crystal; space group; system; functional; result
scandium carbodiimide (Sc2(CN2)3); R-3c, No. 167; at 600 K; DFT-r2SCAN; lattice thermal conductivity within one 100 nm grain (c) 4.3 W/(m K)
Ga2Al2As2O9; Pbam, No. 55; at 600 K; DFT-r2SCAN; lattice thermal conductivity within one 100 nm grain (c) 3.6 W/(m K)
BaCaP4O12; P2_1/c, No. 14; at 300 K; DFT-r2SCAN; "lattice thermal conductivity within one 100 nm grain (a) 1.5 W/(m K); lattice thermal conductivity within one 100 nm grain (c) 0.89 W/(m K)"
kieserite (MgSO4·H2O); -; at 300 K; DFT-r2SCAN; "lattice thermal conductivity within one 100 nm grain (a) 5.2 W/(m K); lattice thermal conductivity within one 100 nm grain (b) 4.6 W/(m K); lattice thermal conductivity within one 100 nm grain (c) 4.0 W/(m K)"
Na2Ca2(CO3)3; Amm2; at 300 K; DFT-r2SCAN; lattice thermal conductivity within one 100 nm grain (a) 1.9 W/(m K)
α-quartz-type iron phosphate; P3_121, No. 152; at 300 K; r2SCAN+U; "lattice thermal conductivity within one 100 nm grain (a) 1.7 W/(m K); lattice thermal conductivity within one 100 nm grain (b) 1.7 W/(m K); lattice thermal conductivity within one 100 nm grain (c) 3.0 W/(m K)"
Na2ZnB6O11; C2/c, No. 15; at 300 K; DFT-r2SCAN; lattice thermal conductivity within one 100 nm grain (a) 0.99 W/(m K)